Computed values

formula & space group & functional & result \\
\hline
BaSrGaAl & Amm2 & r²SCAN & optical absorption per unit volume of a small spherical particle in water between 400 and 700 nm 22 μm²/μm³; optical absorption per unit volume of a small spherical particle in water between 700 and 1350 nm 8.2 μm²/μm³ \\
V$_5$Sb (vanadium antimonide) & Cmmm & r²SCAN & CIELAB lightness L* 77; a* (CIELAB colour) 0.00; colour coordinate b* -4; chroma in the CIE L*a*b* colour space 4 \\
Ta2VPt & P42/mmc & r²SCAN & mean net atomic charge of Ta from Bader analysis 0.73 e; mean net atomic charge of V from Bader analysis 0.76 e; mean net atomic charge of Pt from Bader analysis -2.22 e \\
Li$_4$SnGeO$_6$ & C2 & r²SCAN & average electron effective mass 0.49 m_0 \\